Computed values

Within r2SCAN, cubic double perovskite Ba₂O₆ScTa(100) is found to have a specific surface energy of 1.23 J/m².

Within HSE06 with spin-orbit coupling, AgCuO₂ [#12] is found to have a calculated band gap Eg of 0.82 eV.

A neutral O vacancy in Ba2MnO3 [C2/c] was studied in r2SCAN+U, where its net moment change per monovacancy (ΔM_vac) equals 0.00 μ_B.

Within r2SCAN+rVV10, Ni₂Sb₂Sr(001) [#139] (spin-restricted) is found to have a vacuum work function of 2.48 eV.

Ac₂HgPd₂(001) [#59] was studied in r2SCAN+rVV10, where its specific surface energy equals 0.78 J/m².

Within PBEsol, Br on the Si face of 3C-SiC(111) at −2.5% strain (remark: counted from the hydrogen-terminated face) is found to have a Δ(surface stress) of -11.4 N/m.

Within HSE06, Cs9Sb2I3 [P-3m1] is found to have a calculated band gap Eg of 0.25 eV.

Within r2SCAN+rVV10, HgBeO2 [P42/mmc] is found to have a formation enthalpy of -1.46 eV atom⁻¹.

AcAuTl(331) [#216] was studied in r2SCAN, where its specific surface energy equals 0.78 J/m².

Within VASP (PBEsol with hybrid band edges), GaP with Be impurities at 10^19.5 cm⁻³, grown at 1000 °C under conditions corresponding to 0.55 on a scale from anion-poor (0) to anion-rich (1) is found to have a log10 of the hole concentration in cm⁻³ of 19.34, an EA − EV of 0.0392 eV and a μ − μ_sat of -0.0417 eV.

S₄SrW [#121] was studied in HSE06, where its calculated lowest direct bandgap equals 1.57 eV.

CaHNiSi [#62] was studied in r2SCAN+rVV10, where its formation enthalpy equals -0.51 eV atom⁻¹.

CsRbSc2O4 [Pmma] was studied in PBE0, where its electronic band gap at the PBE0 level equals 4.83 eV.

HRbSSi [#11] was studied in HSE06, where its calculated band gap Eg equals 1.96 eV.

O₆Ra₃RhSc [#12] was studied in r2SCAN, where its calculated lowest direct bandgap equals 0.81 eV.

Within r2SCAN+rVV10, BeCN2 [Cmc21] is found to have a calculated band gap Eg of 1.08 eV.

Within r2SCAN, Ir3P2 [P-4m2] is found to have an average volume per atom of 14.4 Å^3/atom.

Within HSE06, N₂NaRe [#194] is found to have a calculated band gap Eg of 0.70 eV.

Within r2SCAN+rVV10, OS₂SrTh [#129] is found to have a magnetization M of 0.00 μ_B/atom.

Within r2SCAN+rVV10, RbOH [Cmc21] is found to have a magnetization M of 0.00 μ_B/atom.

Within rev-vdW-DF2, 3R-TaS2 [R3m] is found to have a magnetization M of 0.00 μ_B/atom.

MoP [P-6m2] was studied in PBE, where its formation enthalpy equals -0.69 eV atom⁻¹.

Within r2SCAN, interstitial H (Hᵢ) in Gd₃Ni₂ [#12] is found to have a binding energy of an extra hydrogen atom to the host lattice of 0.91 eV, a partial atomic volume of a single added H atom of -1.9 Å3 and a change in total cell magnetisation on addition of one hydrogen atom of -0.08 μ_B.

magnesium-doped AlN with a dopant concentration of 10^16.5 cm⁻³, annealed at 650 °C after growth at 650 °C, an anion share of 1 and a hydrogen partial pressure of 10^0 bar was studied in HSE (33% exact exchange) (remark: hydrogen from H2 or its compound with the anion, whichever gives it the lower chemical potential), where its EA − EV equals 0.908 eV.